compound & symmetry & method & result \\
\hline
CdFe2Br8 & C2/m & r2SCAN+U+rVV10 & C$_{44}$ 4.5 GPa; C$_{55}$ 6.7 GPa; C$_{66}$ 6.0 GPa; C$_{15}$ -2.2 GPa; C$_{25}$ 0.1 GPa; C$_{35}$ 0.5 GPa \\
CeB$_{2}$C & No. 166 & r²SCAN & C$_{11}$ 399 GPa; C$_{12}$ 56.9 GPa; C$_{13}$ 61.9 GPa; C$_{33}$ 268 GPa; C$_{44}$ 91.8 GPa; C$_{14}$ 0.0 GPa \\
Zr$_{3}$Ti$_{2}$Zn$_{3}$ & No. 71 & r²SCAN & C$_{11}$ 147 GPa; C$_{12}$ 111 GPa; C$_{13}$ 76.1 GPa; C$_{22}$ 190 GPa; C$_{23}$ 43.0 GPa; C$_{33}$ 200 GPa \\
FeCuSb$_{2}$ & No. 164 & r²SCAN & C$_{11}$ 125 GPa; C$_{12}$ 68.0 GPa; C$_{13}$ 53.1 GPa; C$_{33}$ 146 GPa; C$_{44}$ 37.1 GPa; C$_{14}$ -4.9 GPa \\
Ba$_{2}$ZnSbAs & No. 11 & r2SCAN+rVV10 & C$_{11}$ 40.7 GPa; C$_{12}$ 17.5 GPa; C$_{13}$ 22.7 GPa; C$_{22}$ 79.6 GPa; C$_{23}$ 22.8 GPa; C$_{33}$ 51.5 GPa \\
CoNi$_{3}$ & No. 25 & r²SCAN & C$_{44}$ 77.1 GPa; C$_{55}$ 68.7 GPa; C$_{66}$ 58.5 GPa \\
Zr$_{2}$GaAl$_{2}$ & No. 43 & r²SCAN & C$_{11}$ 243 GPa; C$_{12}$ 51.9 GPa; C$_{13}$ 51.8 GPa; C$_{22}$ 229 GPa; C$_{23}$ 79.0 GPa; C$_{33}$ 209 GPa \\
Sc$_{2}$Ni$_{2}$Ge & No. 71 & r²SCAN & C$_{11}$ 231 GPa; C$_{12}$ 97.5 GPa; C$_{13}$ 92.2 GPa; C$_{22}$ 238 GPa; C$_{23}$ 74.3 GPa; C$_{33}$ 159 GPa \\